First-principles data

GGA-PBEsol predicts that antimony replacing gallium in zinc-blende GaP (charge +2) has an on-site force constant of Sb (in any direction) of 12.7 eV/Å². r2SCAN on r2SCAN+rVV10 geometries gives a C atom (bonded to H, 2 C and Ru; C-C 1.42 to 1.43 Å, C-Ru 2.22 Å; one of 3 alike) of intact adsorbed Ru(EtCp)2 on bare RuAl(110) (coverage 1.00 per nm²) (remark: partly dissociated, with a bond stretched by over 18%; at best metastable, as a reacted form is lower; a charge-transfer final state, so the main line may lie higher) a Bader charge of C (with the core hole, counting its charge) of -1.23 e and an adsorbate's gain of Bader electrons with the core hole (which overstates the charge transfer) of 0.90. optB88-vdW//r2SCAN+rVV10 predicts that the reaction Ru(EtCp)(NC4H4) → Ru(EtCp)* + NC4H4* (Ru(EtCp)(NC4H4) = (ethylcyclopentadienyl)(pyrrolyl)ruthenium) at a full inhibitor layer of (dimethylamino)trimethylsilane (bound by SiMe3(NMe2) → SiC5H14N* + ½ H2; 1.9 per nm²) on pristine Ru(0001) (1.57 nm² cell) (remark: not checked against measurements; the inhibitors move aside, over an unknown barrier) has a reaction energy (from the separated reactants to the adsorbed products) of -0.74 eV. HSE06 on r2SCAN geometries gives an O atom (of a hydroxyl; neighbours Zn at 2.05 Å (which has 4 O), Zn at 2.09 Å (5 O), In at 2.28 Å (6 O); H at 0.971 Å; 0.97 Å from the defect) at interstitial H (charge +1; as a hydroxyl; nearest metals Zn at 2.3 Å, Zn at 2.3 Å, Zn at 2.5 Å, In at 2.6 Å and Ga at 2.9 Å) in amorphous InGaZnO4 (remark: such values missed their lab check; a learned potential made the glass) a quadrupole coupling C_Q of ¹⁷O of -5.65 MHz and a field-gradient asymmetry η of 0.22.